{"compound": "ZrNb2WC4", "space_group": "C2/m", "method": "SevenNet-l3i5 (machine-learned potential)", "remark": "without LO-TO splitting", "highest phonon wavenumber at q = 0 (without LO–TO splitting) [1/cm]": 664}
{"compound": "Zr4InCdC2", "space_group": "P-6m2", "method": "PET-MAD-S 1.6 (machine-learned potential)", "remark": "without LO-TO splitting", "highest phonon wavenumber at q = 0 (without LO–TO splitting) [1/cm]": 542}
{"compound": "W2PtCo2Si4", "space_group": "P3m1", "method": "PET-OMat-S (machine-learned potential)", "remark": "without LO-TO splitting", "highest phonon wavenumber at q = 0 (without LO–TO splitting) [1/cm]": 353}
{"compound": "Sc2B3N5", "space_group": "I-4m2", "method": "MACE-MPA-0 (machine-learned potential)", "remark": "without LO-TO splitting", "highest phonon wavenumber at q = 0 (without LO–TO splitting) [1/cm]": 1025}
{"compound": "LuZr4TiGe4", "space_group": "P4/m", "method": "DFT-PBEsol", "remark": "without LO-TO splitting", "highest phonon wavenumber at q = 0 (without LO–TO splitting) [1/cm]": 254}
{"compound": "Cu2CdGeSe2Te2", "space_group": "Fmm2", "method": "PET-MAD-S 1.6 (machine-learned potential)", "remark": "without LO-TO splitting", "highest phonon wavenumber at q = 0 (without LO–TO splitting) [1/cm]": 234}
{"compound": "BeHg5S4Te2", "space_group": "P3m1", "method": "PET-MAD-S 1.6 (machine-learned potential)", "remark": "without LO-TO splitting", "highest phonon wavenumber at q = 0 (without LO–TO splitting) [1/cm]": 570}
{"compound": "Ca3ZnO4", "space_group": "Amm2", "method": "DFT-PBEsol", "remark": "without LO-TO splitting", "highest phonon wavenumber at q = 0 (without LO–TO splitting) [1/cm]": 526}
{"compound": "ordered Mg0.25Cd0.75Se0.75Te0.25", "space_group": "Amm2", "method": "DFT-r2SCAN", "remark": "without LO-TO splitting", "highest phonon wavenumber at q = 0 (without LO–TO splitting) [1/cm]": 257}
{"compound": "Fe7Pd", "space_group": "Pmmm", "method": "EAM (force field)", "remark": "without LO-TO splitting", "highest phonon wavenumber at q = 0 (without LO–TO splitting) [1/cm]": 312}
{"compound": "Ga3AsBi2", "space_group": "P4/mmm", "method": "DFT-PBEsol", "remark": "without LO-TO splitting", "highest phonon wavenumber at q = 0 (without LO–TO splitting) [1/cm]": 128}
{"compound": "SrV10O15", "space_group": "Cmce", "system": "+3% uniaxial strain along [010], other dimensions held", "method": "MACE-MPA-0 (machine-learned potential)", "remark": "doubtful: it relaxed to a cell whose proportions differ from the given one's by over 8%; without LO-TO splitting", "highest phonon wavenumber at q = 0 (without LO–TO splitting) [1/cm]": 505}